Computed values

With optB88-vdW//rev-vdW-DF2, we obtain for CFO on the (110) surface of tungsten (remark: the same calculation in rev-vdW-DF2 missed its lab check) a reaction energy of formation from gaseous H2O, CH4, HF and H2 of 0.68 eV.
Calculations on Pt(CH3C(O)CHC(CH2)O)(acac) adsorbed on Si-terminated PtSi(011) (axes b < a < c) (acac: acetylacetonate) with rev-vdW-DF2 (remark: this method missed its lab check) yield a formation energy taking Pt(s), CH4(g), H2O(g) and H2(g) as the reference states of 8.11 eV.
Calculations on Al(CH3)3Br on the (110) surface of molybdenum with RPBE//rev-vdW-DF2 (remark: the same calculation in rev-vdW-DF2 missed its lab check; an adsorbate has partly split; a pose with a barely broken bond is lower; some starts fell apart, so it may be short-lived) yield a formation energy taking Al(s), HBr(g), CH4(g) and H2(g) as the reference states of 0.43 eV.
Calculations on a single Ta vacancy in amorphous Ir45Ta55 (average over sites) with RPBE on r2SCAN geometries (remark: not checked against measurements; a learned potential made the glass; only 2 sites gave a value; sites were chosen for an easy hop of the host's atom) yield a vacancy formation energy with μ_Ta = E_bulk(Ta) of 1.96 eV.
With rev-vdW-DF2, we obtain for HCOO adsorbed on Ru(0001) precovered with 0.6 cymene per nm² (1.59 nm² cell, cymene: p-cymene) (remark: this method missed its lab check on clean surfaces) a formation energy taking H2O(g), CH4(g) and H2(g) as reference states of 0.65 eV.
With r²SCAN, we obtain for an interstitial O2 molecule in a-InGaZnO of composition In:Ga:Zn = 3:1:1 (EF at CBM, vs. O2(g), site bordering a void, molecular O2 with S = 1 for q = 0, one O without metal bonds, the other with O–In bond length 2.61 Å) (remark: a learned potential made the glass; not checked against measurements, and a related check on crystals missed; without dispersion; one site in one model; in a larger cell the conduction band may take its electrons) an E_form, charge state -1 of 0.66 eV.
Calculations on CCHCH2CCCHC on the (111) surface of iridium with rev-vdW-DF2 (remark: this method missed its lab check) yield a ΔE_form (ref. CH4(g) and H2(g)) of 6.92 eV.
With DD-PBE0, we obtain for interstitial F in amorphous In-Ga oxide (In:Ga = 3:1) (at a site where it rests at charge -1 as a fluoride ion, with F bonded to Ga at 1.86 Å, In at 2.55 Å, Fermi level at the conduction band minimum, against ½F2) (remark: a learned potential made the glass; not checked against measurements; one site in one model) an E_form, charge state -1 of -3.10 eV.
Calculations on SiHCl2 adsorbed on Si-terminated IrSi(011) (axes b < a < c) with RPBE//rev-vdW-DF2 (remark: the same calculation in rev-vdW-DF2 missed its lab check; some starts fell apart, so it may be short-lived) yield a formation energy taking HCl(g), SiH4(g) and H2(g) as reference states of -2.30 eV.
Calculations on c-CH(O)CHCHCHCH/Co(0001) with rev-vdW-DF2 (remark: this method missed its lab check) yield a formation energy taking H2O(g), CH4(g) and H2(g) as reference states of 5.05 eV.
With r2SCAN+rVV10//rev-vdW-DF2, we obtain for the surface species SiClN(C(CH3)(NCH3))(CH3) on Si-terminated NiSi2(111) (remark: the same calculation in rev-vdW-DF2 missed its lab check) an E_f vs. CH4(g), NH3(g), SiH4(g), HCl(g) and H2(g) of 2.42 eV.
With HSE, we obtain for oxygen vacancy near the a-HfO2/a-In2O3 interface (depth 1.6 Å from interface 2 into amorphous In2O3, site bonded to 4 In, EF at VBM(a-In2O3), relative to gas-phase O2 molecules) (remark: one site in one model; not checked against measurements) an E_form(q = 0) of 3.78 eV.
With RPBE//rev-vdW-DF2, we obtain for AlI2 on the (111) surface of copper (remark: the same calculation in rev-vdW-DF2 missed its lab check) a formation energy relative to Al(s), HI(g) and H2(g) of -2.47 eV.
With RPBE//rev-vdW-DF2, we obtain for AlH2(ads) on RuAl(100) with Al termination (remark: the same calculation in rev-vdW-DF2 missed its lab check) a formation energy relative to Al(s) and H2(g) of -0.29 eV.
Calculations on CCHCHCC(ads) on β-Mo2N(001) (Mo/N-term.) with r2SCAN+rVV10//rev-vdW-DF2 (remark: the same calculation in rev-vdW-DF2 missed its lab check) yield a ΔE_form (ref. CH4(g) and H2(g)) of 6.03 eV.
With rev-vdW-DF2, we obtain for the Al(CH3CH(CH2)CH3)3I adsorbate on the (111) face of Al3Sc terminated by aluminum and scandium (remark: this method missed its lab check; an adsorbate has partly split) a formation energy taking Al(s), CH4(g), HI(g) and H2(g) as the reference states of 4.71 eV.
With rev-vdW-DF2, we obtain for c-C(CF3)CHC(CF3)OSiO/Rh(211) (remark: this method missed its lab check) an E_f vs. HF(g), CH4(g), H2O(g), SiH4(g) and H2(g) of 5.12 eV.
With HSE, we obtain for O at an interstitial site in amorphous Ga-Zn oxide (Ga:Zn = 1:5 at. ratio) (site that forms a peroxide in charge state 0, with O–Zn bond lengths of 1.94 and 2.00 Å for one O and 1.96 and 1.97 Å for the other, EF at the CBM, referenced to ½O2) (remark: a learned potential made the glass; not checked against measurements, and a related check on crystals missed; one site in one model) an E_form, charge state 0 of 0.75 eV and an E_form, charge state -2 of -1.52 eV.
With optB88-vdW//rev-vdW-DF2, we obtain for the CH2CCH adsorbate on a Si/Ti-terminated (131) slab of C54-type TiSi2 (bulk axes a < b < c) (remark: the same calculation in rev-vdW-DF2 missed its lab check) a ΔE_form (ref. CH4(g) and H2(g)) of 2.46 eV.
Calculations on CH2C(CH)N(ads) on TaSi2(10-12) with Si termination with rev-vdW-DF2 (remark: this method missed its lab check) yield a formation energy taking CH4(g), NH3(g) and H2(g) as reference states of 2.83 eV.
Calculations on an interstitial N2 molecule in a-InGaZnO of composition In:Ga:Zn = 1:3:2 (void-adjacent site where it sits as molecular N2 in charge state 0, neither N bonded to a metal, EF at the CBM, relative to N2 gas) with HSE (remark: a learned potential made the glass; not checked against measurements; without dispersion; one site in one model) yield an E_form, charge state 0 of 1.03 eV.
With optB88-vdW//rev-vdW-DF2, we obtain for AlH(CH3)(ads) on Al3Ti(110) with Al termination (remark: the same calculation in rev-vdW-DF2 missed its lab check) a formation energy relative to Al(s) and CH4(g) of -0.26 eV.
With DD-PBE0, we obtain for interstitial molecular N2 in amorphous indium zinc oxide (In:Zn = 5:1) (mean for sites next to voids, Fermi energy at the conduction band edge, with respect to gaseous N2) (remark: a learned potential made the glass; not checked against measurements; without dispersion) an E_form, charge state 0 of 1.33 eV.
Calculations on an O vacancy near the interface of SiO2 on the polar faces of GaN (4.1 Å into the amorphous SiO2 from interface 2, the N face, (000-1), of GaN against SiO2, at a site bonded to 2 Si, Fermi level at the VBM of GaN, against O2 molecules) with r²SCAN (remark: one site in one model; not checked against measurements) yield an E_form(q = +2) of 4.45 eV, an E_form(q = +1) of 4.83 eV and an E_form(q = 0) of 5.17 eV.
Calculations on Cl at an interstitial site in amorphous In-Zn oxide (In:Zn = 1:5 at. ratio) (at a site where it rests at charge -1 as a chloride ion, with Cl bonded to Zn at 2.45 Å, Zn at 2.46 Å, Zn at 2.51 Å, In at 2.73 Å, Fermi level at the conduction band minimum, against ½Cl2) with r²SCAN (remark: a learned potential made the glass; not checked against measurements; one site in one model) yield an E_form, charge state -1 of -0.55 eV.
With r²SCAN, we obtain for a single N-for-O substitution in an amorphous oxide with cation composition In:Ga:Zn = 2:3:1 (O site originally coordinated by two Ga (1.88, 2.02 Å), Zn (2.12 Å) and In (2.22 Å), EF at the CBM, referenced to ½N2 and ½O2) (remark: a learned potential made the glass; not checked against measurements, and a related check on crystals missed; a single hole may be bound too weakly; one site in one model) an E_form, charge state 0 of 4.82 eV.
Calculations on Cl_O in a-InGaZnO4 (O site with Ga, Zn and In neighbors at 1.86, 1.97 and 2.21 Å in the pristine host, Fermi level at the CBM, relative to ½Cl2 and ½O2) with r²SCAN (remark: a learned potential made the glass; not checked against measurements; one site in one model) yield an E_form, charge state +1 of 1.95 eV.
With r²SCAN, we obtain for oxygen vacancy near the a-Hf0.5Zr0.5O2/a-SiO2 interface (3.1 Å deep in a-SiO2 from interface 1, bonded to 2 Si, for EF at the valence band edge of a-Hf0.5Zr0.5O2 and O2 molecules as the reservoir) (remark: one site in one model; not converged with the cell's size; not checked against measurements) an E_form(q = +2) of 2.08 eV.
With rev-vdW-DF2, we obtain for CHCHC on the Co/Si-terminated (100) surface of CoSi (remark: this method missed its lab check) a ΔE_form (ref. CH4(g) and H2(g)) of 3.70 eV.
With optB88-vdW//rev-vdW-DF2, we obtain for CH3C(O)N on the (111) surface of nickel (remark: the same calculation in rev-vdW-DF2 missed its lab check) a reaction energy of formation from gaseous CH4, NH3, H2O and H2 of 1.82 eV.
Calculations on a single Cl-for-O substitution in an amorphous oxide with cation composition In:Ga:Zn = 1:1:2 (O site originally coordinated by two Zn (1.94, 2.00 Å), In (2.12 Å) and Ga (2.14 Å), EF at the CBM, referenced to ½Cl2 and ½O2) with HISS (remark: a learned potential made the glass; not checked against measurements; one site in one model) yield an E_form, charge state +1 of 2.37 eV.
With RPBE//rev-vdW-DF2, we obtain for atomic H surface species on the Al-terminated (110) face of Al3Ta (remark: the same calculation in rev-vdW-DF2 missed its lab check) an E_form (ref. H2(g)) of 0.14 eV.